Task: estimate the r2SCAN+rVV10 result for orthorhombic Ti2ZnBaN4 [Ama2].
Answer: ρ 4.45 g/cm³, energy above the convex hull of competing phases 37 meV/atom and cohesive energy per atom 5.43 eV/atom

Task: estimate the r2SCAN meta-GGA result for hexagonal VPd2Ge [P63/mmc].
Answer: ρ 8.80 g/cm³, energy above the convex hull of competing phases 212 meV/atom, cohesive energy per atom 4.42 eV/atom and density of states at the Fermi energy 0.61 per eV per atom

Task: estimate the r2SCAN+U result for triclinic RuPtCu2O5 [P-1].
Answer: ρ 8.21 g/cm³ and energy above the convex hull of competing phases 44 meV/atom

Q: What does r2SCAN meta-GGA give for CsNa2YBi2 [Pbcm]?
A: The ρ is 4.81 g/cm³, the energy above the convex hull of competing phases is 27 meV/atom and the cohesive energy per atom is 2.64 eV/atom.

Task: estimate the r2SCAN+rVV10 result for rhombohedral TlRb7Ge8Te12 [R3] (non-spin-polarized).
Answer: ρ 4.79 g/cm³ and cohesive energy per atom 3.02 eV/atom

Task: estimate the r2SCAN meta-GGA result for orthorhombic InLa3O6 [Cmc21].
Answer: ρ 6.34 g/cm³, energy above the convex hull of competing phases 29 meV/atom and cohesive energy per atom 6.33 eV/atom

Task: estimate the r2SCAN+rVV10 result for monoclinic CoZn3Te5 [P21/c].
Answer: ρ 6.16 g/cm³, energy above the convex hull of competing phases 68 meV/atom, cohesive energy per atom 2.86 eV/atom and density of states at the Fermi energy 0.17 per eV per atom

Task: estimate the r2SCAN meta-GGA result for LaCo4Al [Cmmm].
Answer: ρ 7.18 g/cm³, energy above the convex hull of competing phases 71 meV/atom, cohesive energy per atom 4.52 eV/atom and density of states at the Fermi energy 0.52 per eV per atom

Task: estimate the r2SCAN meta-GGA result for orthorhombic RuBaI6 [Pmma].
Answer: ρ 4.64 g/cm³, energy above the convex hull of competing phases 25 meV/atom, cohesive energy per atom 2.82 eV/atom and density of states at the Fermi energy 0.30 per eV per atom

Task: estimate the r2SCAN meta-GGA result for trigonal UPaLiO6 [P3112].
Answer: ρ 8.68 g/cm³, energy above the convex hull of competing phases 34 meV/atom and cohesive energy per atom 6.71 eV/atom

Q: What does r2SCAN meta-GGA give for orthorhombic Si4CN4 [Pna21]?
A: The ρ is 3.14 g/cm³ and the cohesive energy per atom is 6.06 eV/atom.

Task: estimate the GGA-PBEsol result for rhombohedral Mn4Ti4N [R-3m].
Answer: ρ 6.44 g/cm³, energy above the convex hull of competing phases 40 meV/atom and density of states at the Fermi energy 0.90 per eV per atom

Q: What does r2SCAN meta-GGA give for Mn3MoN4 [P-43m]?
A: The ρ is 5.37 g/cm³ and the cohesive energy per atom is 4.90 eV/atom.

Task: estimate the r2SCAN+rVV10 result for tetragonal RhCo2Fe3 [P4/mmm].
Answer: ρ 8.96 g/cm³, energy above the convex hull of competing phases 9 meV/atom, cohesive energy per atom 5.31 eV/atom and density of states at the Fermi energy 0.51 per eV per atom

Q: What does r2SCAN meta-GGA give for CsCuFe2Se4 [Pma2]?
A: The ρ is 4.35 g/cm³, the energy above the convex hull of competing phases is 20 meV/atom and the cohesive energy per atom is 3.67 eV/atom.

Task: estimate the r2SCAN meta-GGA result for triclinic MoScO2 [P-1].
Answer: ρ 5.80 g/cm³, energy above the convex hull of competing phases 124 meV/atom, cohesive energy per atom 6.52 eV/atom and density of states at the Fermi energy 0.09 per eV per atom

Q: What does r2SCAN+rVV10 give for monoclinic FeGeTe3 [Pm]?
A: The ρ is 6.25 g/cm³, the energy above the convex hull of competing phases is 65 meV/atom, the cohesive energy per atom is 3.32 eV/atom and the density of states at the Fermi energy is 0.33 per eV per atom.

Q: What does r2SCAN+rVV10 give for trigonal RuTiS3 [P-31c]?
A: The ρ is 4.95 g/cm³, the energy above the convex hull of competing phases is 28 meV/atom and the cohesive energy per atom is 5.31 eV/atom.

Task: estimate the r2SCAN meta-GGA result for monoclinic AlFe3Mn [P21/c].
Answer: ρ 6.58 g/cm³, energy above the convex hull of competing phases 66 meV/atom, cohesive energy per atom 4.25 eV/atom and density of states at the Fermi energy 0.56 per eV per atom

Q: What does r2SCAN meta-GGA give for orthorhombic SnIn2Ti [Pmma]?
A: The ρ is 7.20 g/cm³, the energy above the convex hull of competing phases is 36 meV/atom, the cohesive energy per atom is 3.36 eV/atom and the density of states at the Fermi energy is 0.44 per eV per atom.

Task: estimate the r2SCAN meta-GGA result for Mg2Cr5C3 [P21/m].
Answer: ρ 4.85 g/cm³, energy above the convex hull of competing phases 70 meV/atom, cohesive energy per atom 4.30 eV/atom and density of states at the Fermi energy 0.46 per eV per atom

Task: estimate the r2SCAN meta-GGA result for MgAlBO4 [Pnma].
Answer: ρ 3.47 g/cm³, energy above the convex hull of competing phases -8 meV/atom and cohesive energy per atom 6.28 eV/atom
As measured, it has a density of 3.48 g/cm³ (sinhalite, single crystal).

Task: estimate the r2SCAN meta-GGA result for monoclinic Ni2SrC2 [Pm].
Answer: ρ 5.71 g/cm³, energy above the convex hull of competing phases 41 meV/atom, cohesive energy per atom 5.37 eV/atom and density of states at the Fermi energy 0.26 per eV per atom

Task: estimate the r2SCAN meta-GGA result for monoclinic Ge2TaO6 [Pc].
Answer: ρ 7.02 g/cm³ and cohesive energy per atom 5.86 eV/atom

Q: What does r2SCAN meta-GGA give for trigonal WNF [P3]?
A: The ρ is 9.88 g/cm³, the energy above the convex hull of competing phases is 175 meV/atom, the cohesive energy per atom is 5.81 eV/atom and the density of states at the Fermi energy is 0.20 per eV per atom.

Q: What does r2SCAN meta-GGA give for trigonal GaCoGe2 [P-3m1]?
A: The ρ is 7.19 g/cm³, the energy above the convex hull of competing phases is 66 meV/atom, the cohesive energy per atom is 3.87 eV/atom and the density of states at the Fermi energy is 0.29 per eV per atom.

Q: What does r2SCAN meta-GGA give for LiBe4P3 [Cmcm]?
A: The ρ is 2.12 g/cm³, the energy above the convex hull of competing phases is -6 meV/atom and the cohesive energy per atom is 3.83 eV/atom.

Q: What does r2SCAN+rVV10 give for trigonal In5Se [P321] (non-spin-polarized)?
A: The ρ is 6.63 g/cm³, the cohesive energy per atom is 2.83 eV/atom and the density of states at the Fermi energy is 0.331 per eV per atom.

Q: What does r2SCAN meta-GGA give for rhombohedral ZrLa2O5 [R3m]?
A: The ρ is 6.21 g/cm³, the energy above the convex hull of competing phases is 44 meV/atom and the cohesive energy per atom is 7.19 eV/atom.

Task: estimate the r2SCAN+U+rVV10 result for LiCoRh2F12 [R-3].
Answer: ρ 4.49 g/cm³, energy above the convex hull of competing phases 4 meV/atom and density of states at the Fermi energy 0.44 per eV per atom

Task: estimate the r2SCAN+rVV10 result for ScIrS3 [C2/m].
Answer: ρ 5.84 g/cm³, energy above the convex hull of competing phases 58 meV/atom and cohesive energy per atom 5.52 eV/atom

Task: estimate the r2SCAN meta-GGA result for CaMn3Ge [Cm].
Answer: ρ 4.70 g/cm³, energy above the convex hull of competing phases 211 meV/atom, cohesive energy per atom 3.29 eV/atom and density of states at the Fermi energy 0.32 per eV per atom